Computed values

formula, space group, case, functional, remark, result
Mg3CdTe4, P-43m, "interstitial Pt, an ordered alloy, with chemical potentials relative to the elements of 0 eV for Pt", r2SCAN+rVV10 with HSE06 band edges, a lower state may be missing; not checked against measurements, defect formation energy of the +2 charge state for EF at the valence band edge 0.53 eV; defect formation energy of the +1 charge state for EF at the valence band edge 0.59 eV; defect formation energy of the 0 charge state for EF at the valence band edge 1.31 eV; defect formation energy of the -1 charge state for EF at the valence band edge 3.96 eV; defect formation energy of the -2 charge state for EF at the valence band edge 6.63 eV; ΔHf (EF = E_VBM + Eg/2) 1.31 eV
tetragonal ordered Ga₀.₅Al₀.₅Sb, P4̄m2, "Li-for-Al substitution, chemically ordered alloy, growth conditions giving the lowest formation energy, Δμ(Li) = -1.01 eV, Δμ(Al) = -0.48 eV with respect to elemental Li and Al", r2SCAN+rVV10 with HSE06 band edges + a hydrogenic model with r2SCAN's band mass, not checked against measurements, defect formation energy of the 0 charge state for EF at the valence band edge 2.22 eV; defect formation energy of the -1 charge state for EF at the valence band edge 2.24 eV